{"compound": "AlN", "system": "Zr_{Al}-N_{i}, charge -1, spin 1/2, about C1 symmetry, nucleus: Al with 4 N at 1.76 to 1.91 Å, 3.36 Å from the atom with the most spin", "method": "DD-PBE0 on HSE06 geometries", "remark": "this charge is never the stable one; the isotropic part lacks core polarization", "isotropic component of the aluminum-27 hyperfine interaction [MHz]": -17.9, "²⁷Al dipolar hyperfine coupling b (A∥ = a_iso + 2b) [MHz]": 1.56}